* anti-NiAs-type NbN(10-10) slab, 5.1 Å slab: DFT-PBEsol surface energy per unit area 2.5 J/m2
* ZnNiNb3(110) slab (space group #107), 9.3 Å slab: DFT (LDA) (remark: doubtful: it includes the strain energy of another functional's geometry) surface energy per unit area 2.3 J/m2
* bcc Fe(110) slab, 11.9 Å slab: PET-OMat-S (machine-learned potential) surface energy per unit area 2.6 J/m2; vs lab value: Fe (Im-3m): mean surface energy = 2.1 J/m² (generally measured just below the melting point)
* ordered In0.25Al0.75N(11-20) slab (space group #156), 8.0 Å slab: PET-OMat-S (machine-learned potential) surface energy per unit area 1.6 J/m2